Computed values

With RPBE on rescaled rev-vdW-DF2 geometries, we obtain for a substitutional N atom in the top layer of Cu(100) (N does not stay on-site when relaxed) (remark: the same calculation in rev-vdW-DF2 missed its lab check on pure metals) a substitution energy (N taken from gaseous NH3 minus 3/2 H2, Cu returned to solid Cu) of 2.48 eV and a segregation energy (from the like site 5.4 Å deep, negative if this site is favored) of -1.29 eV.

With RPBE//rev-vdW-DF2, we obtain for the reaction Ni(dmap)* → Ni(CH3N(CH3)CH2C(CH3)O)* + H* on Si-terminated NiSi2(111) (dmap: 1-dimethylamino-2-propoxide) (remark: this method puts whole depositions too far uphill) a reaction energy (each species adsorbed separately) of 0.79 eV.